Calculated properties

Ta2Ga (space group I4/mcm); r²SCAN; mass density: 14.26 g/cm^3; energy above the lowest-energy combination of other phases: -3 meV atom⁻¹; crystal binding energy relative to isolated atoms: 6.56 eV/atom; N(EF): 0.46 per eV per atom
β-Al0.5In0.25Ga1.25O3/β-AlxIn1−xGaO3 (x = 0.5) heterostructure, pseudomorphic on β-Al0.5In0.5GaO3(−201); a dielectric-dependent hybrid with spin–orbit coupling; band offset CBM(β-Al0.5In0.5GaO3) − CBM(β-Al0.5In0.25Ga1.25O3): -0.0462 eV; computed bandgap of β-Al0.5In0.25Ga1.25O3: 4.93 eV; computed bandgap of β-Al0.5In0.5GaO3: 4.69 eV
ZrSiTe–1L Bi2Te3 interface; r²SCAN+rVV10 with HSE06 band edges (remark: this method failed a lab check: a barrier's change between two contacts, against spectra); EF − Ev at the interface: 0.750 eV
δ-NbN (100)/tetragonal Zr3GeO8 (001) interface; r²SCAN+rVV10 (remark: this method failed a lab check: work of separation); W_sep: 1.78 J/m^2